r²SCAN run on TiNbO₄ in No. 109 finished: bulk modulus B0 = 228 GPa
HSE run on Cd₂InAsS₂ in No. 36 finished: calculated band gap = 1.0 eV
r2SCAN+D4 run on W₄P₃Te₂ in No. 160 finished: bulk modulus B0 = 84 GPa
phonons at Γ and the response to a field (r2SCAN+rVV10) run on Pt4Ge3Sb2Te3 in R3, temperature: 300, bands: hse06, carriers: holes, doping: 19 finished: zero-frequency dielectric constant ε(0) given to AMSET = 34.5, effective polar-optical-phonon (POP) energy = 22 meV
r2SCAN+U run on Ni2(SO4)3 in R-3 finished: max. atomic moment = 1.78 μB, magnetization = 0.00 T, energy gain of the FM state over the most stable alternative spin configuration = -20 meV per magnetic atom
r²SCAN run on Sr₃In₄Ga₂As₆ in No. 10 finished: volume per atom = 27 A^3/atom
r2SCAN+rVV10 run on AgMg₂InSe₄(111) slab in No. 8 finished: E_surf = 0.6 J/m²
r²SCAN run on Ba₂AgF₈ in No. 71 finished: ρ_calc = 5.26 g/cc, energy above the convex hull of competing phases = 40 meV atom⁻¹, cohesive energy = 4.01 eV atom⁻¹